Simulation summary

At the r²SCAN level, Ti2ZrRuN4 [P-6m2] shows a density of states within about 0.2 eV of the Fermi level of 0.724 states/eV per atom.